BeZnGa₂As₂Te₂ [P2]
functional: DFT-r2SCAN
volume: 24.1 Å³ per atom

CsTa₃MoSi₈N₁₆ [Pmm2]
functional: DFT-r2SCAN
shear modulus: 49 GPa
Young's modulus: 125 GPa

PbAl₂S₃ [P3̄m1], (0001) face
functional: DFT-r2SCAN
surface energy: 0.02 J/m²

Ni₂SnAs [Pbcm], (2 1 1) face
functional: DFT-r2SCAN
adsorption energy of whole H2 in r2SCAN: -0.17 eV

Ac₃O₃(BO₃) [Cmc2₁], (1 3 1) face
functional: DFT-r2SCAN
surface energy: 0.75 J/m²

V₆WSe₁₀S₄ [R3], (0001) face
functional: r2SCAN+rVV10
surface energy: 0.19 J/m²

white elemental phosphorus [P1̄]
functional: r2SCAN+rVV10
depth of the self-trapped hole's level: 0.41 eV
hole self-trapping energy: 0.01 eV

Sr₂AgReO₆ [P2₁/c]
functional: DFT-HSE06
calculated least direct gap: 2.45 eV
calculated band gap with spin-orbit coupling: 2.33 eV

TlGa₃(BO₃)₄ [R3̄c]
functional: r2SCAN+rVV10
magnetic moment: 0.00 μB per atom

Ba₃In₂O₅Cl₂ [I4/mmm]
functional: r2SCAN+rVV10
bulk modulus: 80 GPa

Mg₂Ir₄Hg₂Al [I4/mmm], no spin
functional: DFT-r2SCAN
volume: 15.8 Å³ per atom

clinopyroxene MgGeO3 [C2/c]
functional: DFT-HSE06
least vertical distance from the electrons' band to the next, near its edge, in HSE06, up to 5 eV: 2.30 eV